{"compound": "Ca3MoO6", "space_group": "P2_1/c", "system": "(11-2) facet", "method": "r2SCAN+rVV10", "γ_surf [J m⁻²]": 1.24}